According to r²SCAN ΔSCF, Re on Ti's site in rutile TiO2 (P42/mnm) (charge +3, atom: O with 1 Re at 1.86 Å and 2 Ti at 2.10 to 2.12 Å, 1.9 Å from the defect) (remark: such values missed their lab check) has a binding-energy shift of the O 1s photoemission peak from its position in the defect-free material of 0.69 eV, an O 1s initial-state CLS vs. defect-free bulk of 0.95 eV and a ΔEB(O 1s) due to final-state effects (vs. the pristine host) of -0.26 eV. At the hybrid DFT (HSE06) level, an In–F defect pair (In_{Hf}–F_{O}) in monoclinic hafnium oxide (charge -1, spin 1/2, on the O site with 3 Hf at a mean 2.08 Å, about C1 symmetry, nucleus: F with 2 Hf at 2.09 to 2.18 Å, 1 In at 2.28 Å and 1 O at 2.37 Å, part of the defect, 2.28 Å from the atom with the most spin) (remark: this charge is never the stable one; in a test radical the isotropic part was over 25% off the all-electron value) shows a principal value of A(¹⁹F) with the smallest magnitude of 643 MHz, an intermediate-magnitude principal value of the ¹⁹F hyperfine tensor of 645 MHz, a ¹⁹F hyperfine A-tensor eigenvalue with the largest absolute value of 767 MHz and a core spin-polarization component of the ¹⁹F isotropic HFCC of -14.4 MHz. At the ωB97M-V//ωB97X-D3(BJ) level, the gas-phase dissociation ScCp2H⁺ (rearranged) → ScCpH⁺ + Cp (remark: not checked against measurements) shows a fragmentation energy at 0 K of 3.26 eV. At the DFT (r2SCAN) level, zinc oxide (ZnO) (P6_3mc, no. 186) (wurtzite-type, uniaxial tensile stress ∥ [2-1-10] added to a fixed isotropic tension of 2 GPa, cell otherwise relaxed, stress and strain taken from the prestressed state) shows a transverse strain perpendicular to the loading direction and to [0001] at 15% tensile strain of -7.6 %, a transverse strain perpendicular to the loading direction and to [0001] at 17.5% tensile strain of -9.2 %, a transverse strain perpendicular to the loading direction and to [0001] at 18.2% tensile strain of -9.8 % and a transverse strain perpendicular to the loading direction and to [0001] at 20% tensile strain of -10.4 %.